Calculated properties

Crystal; Space group; System; Functional; Magnetization M [μB/atom]
Nb2CrRu (110); #123; t_film = 6.6 Å; mBEEF; 0.41